PBEsol predicts that Tl₃Ag (Fm-3m, No. 225) (remark: doubtful: the cell and its end members may not have kept one structure) has an energy of mixing from Tl and Ag in the Im-3m structure of 115.9 meV/atom.